dehydrated amorphous SiO₂ with 1.4 free OH groups per nm² and strained, exposed Si atoms, reaction O-H* + B2H6 → O-B2H5* + H2, in-plane cell area 1.45 nm², pressure of the gas 10 Pa by transition-state theory on ωB97M-V//r2SCAN+rVV10 (remark: r2SCAN+rVV10 missed its lab check on sticking probabilities; one patch of a glass that a learned potential made; other bonds change too; the slab has a lower form; with estimated vibrations) → log10 of the first-order rate constant for reaction of the adsorbed species, in s⁻¹, at 250 °C 0.5
gaseous SF6, name: sulfur hexafluoride by ωB97M-V without VV10//ωB97X-D3(BJ) (remark: not checked against measurements) → isotropic static electronic polarizability 4.56 Å³